Task: estimate the r2SCAN meta-GGA result for a pair made of boron on a lattice site and interstitial iron in Si (in its lowest form at each charge).
Answer: lowest principal value of the elastic dipole (positive if it expands the crystal) (charge +1, Fermi level at the valence band top) -9.4 eV, middle principal value of the elastic dipole (positive if it expands the crystal) (charge +1, Fermi level at the valence band top) -6.8 eV and highest principal value of the elastic dipole (positive if it expands the crystal) (charge +1, Fermi level at the valence band top) -5.2 eV

Task: estimate the ωB97X-D3(BJ) result for the transition state of the gas-phase reaction CoCp(CO)2 + SiH(NH2)3 → CoH(CO)2 + Si(NH2)3(cyclo[CHCHCHCHCH]) (singlet path; second reactant: a molecular model of a hydride on nitride; surface modeled: silicon nitride) (remark: another of the model's groups binds in the highest saddle, which may lie too low).
Answer: Co-C distance (breaking bond) 2.10 Å, Co-C Mayer bond order (breaking bond) 0.89, Si-H distance (breaking bond) 2.83 Å, Si-H Mayer bond order (breaking bond) 0.00, Co-H distance (forming bond) 1.49 Å and Co-H Mayer bond order (forming bond) 0.74

Task: estimate the ωB97M(2)//PBE0-D3(BJ) result for the gas-phase reaction B(OMe)3 + H2O → B(OH)(OMe)2 + MeOH (remark: not checked against measurements; the barrier from the reactants' complex may be much higher).
Answer: activation enthalpy at 298 K (one step, from separated reactants) 95.8 kJ/mol

Task: estimate the harmonic transition-state theory on RPBE//rev-vdW-DF2 result for the reaction Ru(dmbd)(CO)3* → Ru(CH3C(CH)C(CH2)CH3)(CO)3* + H* on Ru/Si-terminated CsCl-type RuSi(110) precovered with 1.2 dmbd per nm² (1.7 nm² cell, dmbd: 2,3-dimethylbutadiene) (remark: may be too fast, as any rise to the separated fragments isn't counted).
Answer: log10 of the reaction probability per collision from the gas (300 °C, if the layer doesn't block it) -22.4